compound	case	functional	remark	result
Mo(110)-(2×1) with 0.5 ML of O in threefold hollow sites	surface Mo atom (bonded to O and 10 Mo, and to O and Ru of the adsorbate; 1.1 Å below the adsorbate-free surface's top heavy atom) beside reacted RuO4 (split into O3Ru (on Mo) and O (on Mo)), adsorbate coverage of 0.89 per nm²	PBEsol ΔSCF on r²SCAN+rVV10 geometries	its lab check passed, but had no case like this; other products may be lower	Mo 3d5/2 binding energy (referenced to the Fermi level, calibrated to one measured line) 228.18 eV; Mo 3d5/2 BE shift from the substrate signal 0.29 eV
α-cristobalite SiO2(101) with 4.9 single silanols per nm²	Mo atom (in CH3Cl3Mo; bonded to C and 3 Cl, and to O of the surface) of the adsorbed product of the step O-MoCl4* + AlMe3 → O-MoMeCl3* + AlMe2Cl (earlier: MoCl5 binds at O-H and loses Cl as HCl), coverage 0.61 per nm²	HSE06 ΔSCF on r²SCAN+rVV10 geometries	its lab check passed, but had no case like this; its calibration, in a metal, may not carry over; the product may have lower forms; about the mean of a spin-split line; functionals disagree widely; less sure for a transition metal in a compound	Mo 3d5/2 core ionization energy (relative to the vacuum level of the surface with no adsorbate, calibrated using one experimental peak) 238.65 eV